Compound  Case  Functional  Remark  Result
interstitial O in amorphous InGaZnO4 (cooled at 270 K/ps)  at a site where it rests at charge 0 as a peroxide ion, with O bonded to Zn at 2.00 Å, In at 2.07 Å, Ga at 2.30 Å, and O bonded to Ga at 1.95 Å, In at 2.31 Å, In at 2.56 Å  r2SCAN  a learned potential made the glass; not checked against measurements, and a related check on crystals missed; a single hole may be bound too weakly; one site in one model; includes a lasting rearrangement of the glass  E$_{CBM}$ - E(−/2−) 1.06 eV; E(−/2−) - E$_{VBM}$ 0.42 eV
SiHMe3 adsorbed on Si(110), with one H on each top Si atom  molecular adsorption, coverage 0.80 nm⁻²  r2SCAN+rVV10  -  Bader charge on the adsorbate (net, positive for electron loss) -0.01 e; ΔE$_{vac}$ on adsorption 0.14 eV
amorphous SiO$_{2}$ surface with an F coverage of 4.1 nm⁻²  reaction Si* + F* + HI(g) → SiI* + HF(g) at a top Si atom (originally bonded to 3 O and 1 F), surface area of 1.45 nm² per cell  HSE06-D3(BJ)//r2SCAN+rVV10  not checked against measurements; one patch of a glass that a learned potential made  ΔE of ligand uptake 0.63 eV
non-crystalline HfO$_{2}$ with 6.7 surface OH groups per square nanometer  reaction O-[C4H12NSi]* + HfCp(OMe)3 → O-Hf(C5H5)(OMe)2* + [C4H12NSi]OMe (HfCp(OMe)3 = (cyclopentadienyl)trimethoxohafnium) at a full inhibitor layer of bis(dimethylamino)dimethylsilane (bound by SiMe2(NMe2)2 + H* → SiC4H12N* + C2H7N; 1.7 per nm²), less one molecule per cell,, 1.19 nm² periodic slab, gas held at 10 Pa  transition-state theory on optB88-vdW//r2SCAN+rVV10  not checked against measurements; one patch of a glass that a learned potential made; with estimated vibrations  log10 of the site-normalized net reaction rate in s⁻¹ at 150 °C, with competing channels neglected -9.1; log10 of the site-normalized net reaction rate in s⁻¹ at 250 °C, with competing channels neglected -6.2; log10 of the site-normalized net reaction rate in s⁻¹ at 350 °C, with competing channels neglected -6.4
*AlH(N(CH$_{3}$)$_{3}$) → *Al(N(CH$_{3}$)$_{3}$) + *H step on molybdenum (110)  -  RPBE//rev-vdW-DF2  -  energy barrier for the surface reaction from the adsorbed initial state 0.05 eV
RuOF* → RuF* + O* on Ru(0001) precovered with 5.9 N/nm²  in-plane cell area 1.02 nm²  harmonic transition-state theory on r2SCAN+rVV10//rev-vdW-DF2  the same calculation in rev-vdW-DF2 missed its lab check on clean surfaces' barriers  decadic logarithm of the forward rate coefficient in s⁻¹ at 200 °C 9.3; decadic logarithm of the forward rate coefficient in s⁻¹ at 300 °C 9.9; decadic logarithm of the forward rate coefficient in s⁻¹ at 400 °C 10.2; log10 of the reverse reaction rate per site in s⁻¹ at unit coverages and 300 °C 7.2